Compound; Symmetry; Case; Method; Remark; Hf 4f XPS chemical shift relative to the defect-free host [eV]
monoclinic hafnium(IV) oxide; #14; Cᵢ, charge +4, atom: Hf with 7 O at 2.06 to 2.27 Å and 1 C at 2.66 Å, 2.7 Å from the defect; HSE06 ΔSCF on r²SCAN geometries; "such values missed their lab check, which had only other elements; the frozen core may make Hf's shifts 10 to 20% too large"; 1.13